Relaxed structures from a DFT study of interstitial Cu at the In core of the perfect 60° dislocation in InP (F-43m)

They can include metastable forms and reference structures, such as a clean host or a free molecule. Learned potentials proposed many of the starting structures, and made any amorphous part.

The defect in the dipole's cell (CuIn288P288, net moment 1 μB), relaxed in r2SCAN:
577
Lattice="19.6787 -20.5315 -0.9592 23.5939 20.5315 0.4259 0 0 16.707" pbc="T T T"
P 25.764 -0.46 -0.332
P 23.932 -3.844 -0.059
In 19.049 -2.975 -0.064
In 26.342 -2.98 -0.056
P 16.708 -3.881 0.042
P 21.71 -7.255 0.126
P 29.088 -7.184 0.137
In 24.116 -6.405 0.092
P 31.567 -3.557 0.077
P 21.516 -17.53 0.211
In 23.973 -16.654 0.205
P 24.136 -14.087 0.225
In 26.582 -13.253 0.23
P 26.641 -10.666 0.193
In 21.775 -9.815 0.201
In 29.076 -9.797 0.217
In 16.907 -6.418 0.21
In 31.513 -6.211 0.186
P 11.419 -0.627 0.24
In 16.797 -16.686 0.266
P 16.941 -14.13 0.337
In 19.338 -13.242 0.262
P 19.375 -10.685 0.263
In 14.625 -9.846 0.402
P 14.55 -7.318 0.412
In 34.189 -2.872 0.389
P 12.244 -10.711 0.542
In 12.062 -3.079 0.458
In 9.827 -6.606 0.649
P 42.149 -0.47 0.582
P 34.917 -0.373 0.591
In 37.413 0.432 0.574
P 7.409 -7.316 0.775
P 9.801 -4.12 0.806
P 37.991 2.948 0.765
In 5.353 -2.927 0.935
In 33.457 4.05 0.937
In 35.867 7.306 0.899
P 33.454 6.558 1.034
P 6.041 -0.444 1.143
In 1.323 0.469 1.107
In 31.013 10.704 1.13
In 8.572 0.39 1.165
P 9.212 2.903 1.195
P 31.097 3.207 1.158
In 28.643 7.389 1.226
P 28.614 9.904 1.227
In 11.794 3.61 1.28
P 11.771 6.258 1.257
P 26.308 6.425 1.32
In 14.185 7.213 1.322
P 14.205 9.829 1.257
P 21.483 9.812 1.347
In 16.641 10.673 1.325
In 23.878 10.695 1.319
P 16.724 13.255 1.321
P 23.948 13.25 1.35
In 26.339 14.159 1.31
P 16.854 2.955 1.448
In 26.43 3.878 1.397
P 19.112 6.388 1.388
In 21.514 7.251 1.383
In 19.169 14.093 1.365
P 19.4 16.654 1.426
P 26.541 16.706 1.398
In 21.857 17.545 1.436
P 14.919 -0.555 1.469
P 24.093 2.959 1.488
In 19.261 3.823 1.48
In 17.259 0.404 1.636
P 22.158 -0.463 1.729
P 29.308 -0.421 1.726
In 24.524 0.424 1.72
P 20.28 -3.849 2.044
In 22.662 -2.989 2.004
In 31.411 0.848 2.019
P 27.676 -3.801 2.069
In 15.5 -3.004 2.113
In 30.12 -2.894 2.111
P 25.372 -7.242 2.193
In 20.487 -6.399 2.208
In 27.794 -6.377 2.208
P 17.93 -17.571 2.344
In 20.35 -16.659 2.302
P 20.518 -14.1 2.345
In 22.936 -13.23 2.313
P 22.988 -10.664 2.291
P 30.275 -10.719 2.318
In 25.41 -9.815 2.274
P 18.108 -7.276 2.298
P 32.726 -7.155 2.298
In 15.806 -13.237 2.44
In 18.188 -9.822 2.356
In 35.198 -6.382 2.441
P 15.806 -10.698 2.478
In 13.362 -6.477 2.515
P 13.22 -3.958 2.524
P 35.387 -3.802 2.479
In 11.051 -9.905 2.648
In 37.904 -2.989 2.554
P 11.014 -7.399 2.717
P 38.543 -0.478 2.654
In 41.002 0.431 2.659
In 34.043 0.667 2.786
In 6.281 -6.432 2.884
In 8.771 -3.169 2.923
In 36.944 3.912 2.87
P 6.37 -3.9 3.006
P 34.553 3.152 3.012
P 37.014 6.441 2.97
In 32.257 7.376 3.13
P 2.453 -0.426 3.189
In 4.92 0.468 3.226
In 29.912 4.061 3.246
P 32.219 9.888 3.19
P 9.523 -0.729 3.286
P 5.479 2.998 3.251
In 7.989 3.802 3.279
P 8.102 6.387 3.283
P 29.863 6.57 3.284
In 10.567 7.191 3.332
In 27.439 10.733 3.338
In 13.001 10.751 3.329
In 13.555 0.259 3.432
P 13.135 2.842 3.39
P 15.448 6.371 3.427
In 25.112 7.282 3.418
P 17.859 9.809 3.418
P 25.065 9.832 3.402
In 20.278 10.666 3.436
P 27.478 13.269 3.385
In 22.776 14.113 3.446
P 27.644 3.012 3.48
In 15.55 3.783 3.503
P 22.735 6.395 3.473
In 17.871 7.233 3.466
P 20.361 13.231 3.45
P 23.008 16.669 3.516
In 25.427 17.595 3.496
P 20.511 2.966 3.59
In 22.89 3.839 3.566
P 18.541 -0.457 3.767
P 25.758 -0.47 3.845
In 20.915 0.423 3.783
In 28.078 0.496 3.784
P 23.932 -3.845 4.118
In 19.05 -2.973 4.113
In 26.345 -2.989 4.124
P 16.709 -3.88 4.219
P 21.71 -7.254 4.303
P 29.088 -7.186 4.314
In 24.116 -6.405 4.27
P 31.575 -3.566 4.264
P 21.514 -17.529 4.384
In 16.806 -16.683 4.444
In 23.972 -16.654 4.38
P 24.134 -14.086 4.401
In 26.581 -13.253 4.407
In 19.345 -13.24 4.441
P 19.377 -10.684 4.44
P 26.64 -10.667 4.37
In 21.777 -9.814 4.379
In 29.076 -9.8 4.394
In 16.907 -6.417 4.387
In 31.516 -6.222 4.366
P 11.419 -0.63 4.417
P 16.95 -14.128 4.517
In 14.624 -9.847 4.578
P 14.55 -7.319 4.589
In 12.06 -3.083 4.634
In 34.207 -2.896 4.567
P 12.244 -10.714 4.717
P 42.141 -0.464 4.738
In 9.825 -6.612 4.824
P 35.021 -0.423 4.824
In 37.484 0.43 4.769
P 38.002 2.953 4.945
P 7.409 -7.33 4.95
P 9.8 -4.125 4.982
In 5.352 -2.925 5.112
In 33.445 4.052 5.128
In 35.858 7.301 5.071
P 33.443 6.562 5.191
P 6.041 -0.442 5.319
In 8.572 0.391 5.342
In 1.319 0.47 5.274
P 31.086 3.189 5.311
In 31.014 10.687 5.295
P 9.212 2.904 5.372
P 11.771 6.257 5.433
In 28.661 7.345 5.4
P 14.205 9.828 5.432
P 28.619 9.872 5.409
In 11.794 3.61 5.456
P 26.312 6.419 5.503
In 14.185 7.212 5.498
P 21.482 9.812 5.524
In 16.641 10.673 5.498
In 23.878 10.694 5.496
P 23.948 13.25 5.527
P 16.723 13.256 5.491
In 19.168 14.095 5.538
In 26.338 14.16 5.483
P 14.917 -0.557 5.644
P 16.851 2.955 5.624
In 26.453 3.872 5.568
P 19.114 6.389 5.564
In 21.517 7.251 5.557
P 19.399 16.657 5.598
P 26.541 16.707 5.573
In 21.856 17.548 5.609
P 24.109 2.958 5.663
In 19.257 3.823 5.656
In 17.257 0.404 5.81
P 22.164 -0.461 5.906
P 29.324 -0.42 5.909
In 24.532 0.424 5.904
P 20.28 -3.848 6.221
P 27.679 -3.802 6.25
In 22.663 -2.988 6.182
In 31.44 0.836 6.202
In 15.499 -3.004 6.289
In 30.122 -2.896 6.295
P 25.372 -7.242 6.37
In 20.487 -6.399 6.385
In 27.795 -6.379 6.387
P 17.94 -17.568 6.522
In 20.358 -16.656 6.48
P 20.521 -14.098 6.525
In 22.939 -13.229 6.491
P 22.989 -10.664 6.469
P 30.274 -10.722 6.495
In 18.189 -9.821 6.533
In 25.411 -9.815 6.451
P 18.108 -7.275 6.475
P 32.726 -7.163 6.478
In 15.807 -13.236 6.615
In 35.2 -6.396 6.619
P 15.806 -10.698 6.654
In 13.361 -6.479 6.69
P 13.219 -3.96 6.7
P 35.394 -3.821 6.66
In 37.909 -2.997 6.733
In 11.049 -9.909 6.82
P 38.598 -0.495 6.838
In 41.039 0.431 6.839
P 11.013 -7.402 6.893
In 34.069 0.661 6.958
In 36.947 3.913 7.048
In 6.281 -6.432 7.053
In 8.772 -3.169 7.098
P 37.015 6.442 7.142
P 6.37 -3.9 7.18
P 34.558 3.148 7.191
In 32.256 7.369 7.291
P 2.448 -0.423 7.36
In 4.916 0.469 7.4
P 5.477 2.998 7.426
In 29.938 4.007 7.445
P 32.218 9.881 7.364
P 9.523 -0.728 7.462
In 7.987 3.801 7.455
P 8.101 6.386 7.459
P 29.875 6.528 7.477
In 10.566 7.189 7.509
In 13.001 10.745 7.507
In 27.436 10.738 7.497
In 13.555 0.26 7.608
P 13.134 2.842 7.567
P 15.447 6.371 7.603
P 22.734 6.395 7.649
In 17.87 7.234 7.64
In 25.113 7.278 7.593
P 17.858 9.81 7.594
P 25.065 9.829 7.578
In 20.276 10.668 7.611
P 20.359 13.233 7.625
P 27.477 13.272 7.558
In 22.774 14.116 7.62
P 27.649 3 7.66
In 15.55 3.784 7.68
In 22.89 3.839 7.733
P 23.006 16.672 7.691
In 25.426 17.597 7.671
P 20.51 2.966 7.762
P 18.534 -0.459 7.94
P 25.773 -0.466 8.025
In 20.906 0.422 7.953
In 28.106 0.487 7.982
P 23.932 -3.845 8.295
In 19.049 -2.975 8.289
In 26.345 -2.988 8.305
In 24.116 -6.406 8.447
P 16.708 -3.882 8.396
P 31.575 -3.574 8.443
P 26.64 -10.668 8.547
P 21.71 -7.254 8.48
P 29.087 -7.189 8.493
In 31.515 -6.225 8.544
P 21.518 -17.529 8.563
In 16.814 -16.681 8.622
In 23.975 -16.653 8.558
P 24.136 -14.087 8.579
In 26.582 -13.254 8.584
In 19.343 -13.239 8.62
P 19.377 -10.684 8.617
In 21.776 -9.814 8.556
In 29.076 -9.801 8.571
In 16.905 -6.419 8.563
P 11.419 -0.628 8.594
P 16.947 -14.126 8.695
In 34.204 -2.914 8.742
In 14.622 -9.849 8.753
P 14.549 -7.321 8.765
In 12.061 -3.08 8.81
P 12.241 -10.719 8.891
P 42.158 -0.468 8.923
In 37.526 0.426 8.936
In 9.826 -6.608 8.997
P 35.071 -0.455 8.966
P 7.409 -7.319 9.124
P 38.011 2.954 9.119
P 9.8 -4.122 9.158
In 35.859 7.296 9.243
In 5.352 -2.926 9.287
In 33.426 4.023 9.304
P 33.447 6.537 9.348
P 6.037 -0.442 9.495
In 8.569 0.39 9.518
In 1.329 0.47 9.454
P 9.21 2.903 9.549
P 31.106 3.079 9.507
In 28.643 7.381 9.54
In 31.014 10.701 9.458
In 11.793 3.61 9.633
P 11.77 6.257 9.611
P 14.204 9.827 9.611
P 28.616 9.897 9.579
In 26.442 3.861 9.738
P 19.11 6.389 9.739
P 26.314 6.413 9.682
In 14.185 7.212 9.676
In 21.511 7.252 9.73
P 21.481 9.814 9.699
In 16.641 10.67 9.677
In 23.876 10.697 9.667
P 16.724 13.252 9.672
P 23.946 13.253 9.702
In 19.168 14.092 9.716
In 26.337 14.162 9.656
P 26.539 16.709 9.749
P 14.919 -0.555 9.822
P 16.852 2.956 9.8
P 24.096 2.958 9.834
In 19.259 3.823 9.831
P 19.403 16.653 9.777
In 21.859 17.548 9.787
In 17.259 0.404 9.987
P 22.147 -0.467 10.075
P 29.337 -0.423 10.099
In 24.509 0.421 10.064
P 20.277 -3.851 10.397
P 27.675 -3.806 10.427
In 22.659 -2.992 10.358
P 25.37 -7.245 10.547
In 15.5 -3.003 10.465
In 30.118 -2.888 10.47
P 22.988 -10.665 10.646
In 25.41 -9.817 10.628
In 20.485 -6.401 10.562
In 27.793 -6.38 10.565
P 17.941 -17.569 10.702
In 20.359 -16.658 10.658
P 20.522 -14.1 10.701
In 22.939 -13.23 10.668
P 30.274 -10.721 10.673
In 18.187 -9.823 10.71
P 18.105 -7.277 10.652
P 32.726 -7.159 10.659
In 31.442 0.789 10.68
In 15.8 -13.238 10.795
P 15.803 -10.7 10.831
In 35.2 -6.396 10.799
P 35.397 -3.822 10.838
In 13.364 -6.475 10.866
P 13.22 -3.956 10.877
In 37.911 -2.994 10.909
In 11.055 -9.896 10.99
P 38.607 -0.495 11.022
In 41.045 0.431 11.019
P 11.015 -7.393 11.069
In 34.164 0.616 11.101
In 6.281 -6.432 11.231
In 36.956 3.907 11.225
In 8.772 -3.169 11.274
P 37.002 6.438 11.322
P 6.37 -3.9 11.357
P 34.569 3.127 11.352
In 32.279 7.414 11.411
P 2.448 -0.423 11.544
In 29.879 4.043 11.499
P 32.218 9.912 11.536
P 9.522 -0.728 11.638
In 4.917 0.469 11.58
P 5.478 2.998 11.605
In 7.988 3.801 11.633
P 8.102 6.386 11.637
P 13.135 2.842 11.744
P 29.863 6.581 11.652
In 10.567 7.19 11.687
In 13.001 10.749 11.685
In 27.429 10.743 11.674
P 27.475 13.277 11.733
In 13.556 0.26 11.785
P 27.633 2.973 11.823
P 15.448 6.371 11.781
P 22.726 6.393 11.822
In 17.87 7.234 11.819
In 25.099 7.285 11.758
P 17.858 9.81 11.773
P 25.06 9.834 11.751
In 20.276 10.668 11.788
P 20.359 13.233 11.804
In 22.774 14.117 11.798
In 25.425 17.597 11.849
P 20.509 2.965 11.939
In 15.551 3.783 11.857
In 22.888 3.837 11.911
P 23.005 16.673 11.871
P 18.537 -0.458 12.119
In 20.91 0.421 12.133
In 28.038 0.431 12.129
P 25.706 -0.485 12.192
P 23.924 -3.854 12.472
In 19.049 -2.975 12.466
In 26.335 -2.994 12.479
In 24.112 -6.412 12.624
P 16.708 -3.881 12.573
P 31.582 -3.552 12.618
P 21.517 -17.53 12.742
In 23.974 -16.654 12.736
P 26.642 -10.666 12.724
In 21.774 -9.817 12.733
In 29.077 -9.796 12.748
P 21.706 -7.259 12.657
P 29.091 -7.183 12.67
In 16.906 -6.418 12.74
In 31.517 -6.207 12.723
In 16.81 -16.684 12.8
P 24.136 -14.087 12.756
In 26.583 -13.253 12.761
In 19.342 -13.241 12.795
P 19.374 -10.686 12.794
P 11.418 -0.629 12.77
P 16.946 -14.129 12.87
In 14.625 -9.845 12.931
P 14.549 -7.317 12.942
In 34.225 -2.886 12.917
In 12.061 -3.08 12.987
P 12.236 -10.701 13.07
P 42.146 -0.465 13.113
In 37.526 0.416 13.125
In 9.826 -6.608 13.176
P 35.091 -0.44 13.181
P 7.409 -7.322 13.302
P 9.8 -4.122 13.335
P 38.009 2.948 13.299
In 35.875 7.321 13.427
In 5.353 -2.925 13.465
In 33.512 4.043 13.47
P 33.414 6.586 13.54
In 1.322 0.469 13.637
In 31.013 10.696 13.643
P 6.039 -0.442 13.673
In 8.571 0.39 13.696
P 9.212 2.903 13.726
P 31.046 3.388 13.668
Cu 31.075 5.788 13.676
In 28.584 7.405 13.749
In 31.481 0.827 13.807
In 11.794 3.61 13.81
P 11.771 6.257 13.788
P 26.28 6.411 13.85
P 14.205 9.828 13.788
P 28.61 9.913 13.758
In 23.875 10.697 13.847
In 26.337 14.163 13.834
In 26.445 3.864 13.892
P 19.111 6.388 13.917
In 14.186 7.212 13.853
In 21.513 7.251 13.908
P 21.481 9.813 13.877
In 16.642 10.673 13.856
P 16.723 13.255 13.854
P 23.947 13.252 13.879
In 19.167 14.094 13.896
P 26.54 16.709 13.926
P 14.919 -0.555 13.999
P 16.853 2.955 13.977
P 24.1 2.958 14.012
In 19.259 3.823 14.01
P 19.398 16.657 13.958
In 21.855 17.549 13.967
In 17.26 0.404 14.165
P 22.149 -0.465 14.261
P 29.312 -0.375 14.252
In 24.513 0.421 14.259
In 22.659 -2.991 14.534
P 20.277 -3.852 14.575
P 27.682 -3.789 14.6
In 15.5 -3.002 14.643
In 30.116 -2.839 14.628
P 25.375 -7.239 14.723
In 20.484 -6.402 14.739
In 27.797 -6.367 14.739
In 20.355 -16.658 14.836
In 22.938 -13.229 14.845
P 22.99 -10.664 14.822
P 30.275 -10.72 14.849
In 25.412 -9.813 14.805
P 18.105 -7.279 14.829
P 32.726 -7.157 14.832
P 17.937 -17.571 14.88
P 20.521 -14.1 14.877
In 18.185 -9.825 14.886
In 15.795 -13.242 14.966
P 15.801 -10.703 15.007
In 13.364 -6.474 15.045
In 35.198 -6.386 14.979
P 35.387 -3.811 15.027
P 13.22 -3.955 15.054
In 37.902 -2.994 15.09
In 11.057 -9.894 15.182
P 11.014 -7.391 15.248
P 38.581 -0.492 15.226
In 41.026 0.43 15.211
In 33.883 0.647 15.202
In 6.282 -6.432 15.41
In 36.93 3.895 15.396
P 6.371 -3.9 15.534
In 8.773 -3.168 15.452
P 34.542 3.11 15.543
P 36.997 6.429 15.496
P 2.449 -0.425 15.722
In 32.278 7.426 15.716
P 32.216 9.921 15.722
P 9.524 -0.728 15.815
In 4.917 0.468 15.757
P 5.478 2.997 15.782
In 7.988 3.801 15.81
In 29.863 4.02 15.844
P 8.102 6.386 15.814
P 29.861 6.565 15.804
P 13.136 2.843 15.921
In 10.567 7.191 15.863
In 25.098 7.283 15.948
P 25.061 9.833 15.929
In 27.428 10.749 15.862
In 13.001 10.751 15.861
P 27.475 13.281 15.912
In 13.557 0.261 15.962
P 27.597 3.004 16.013
In 15.551 3.784 16.034
P 15.449 6.371 15.958
P 22.725 6.394 16.003
In 17.871 7.234 15.996
P 17.859 9.81 15.95
In 20.278 10.667 15.966
P 20.361 13.232 15.981
In 22.775 14.115 15.976
P 23.007 16.671 16.047
In 25.427 17.594 16.028
P 20.512 2.966 16.117
In 22.891 3.839 16.088
P 18.535 -0.458 16.298
In 20.907 0.422 16.314
In 28.096 0.499 16.297
